First-principles data

## Cs₄Te₃SeS₂ (space group Pm)
r2SCAN+rVV10 results
total magnetic moment per atom: 0.00 μB/atom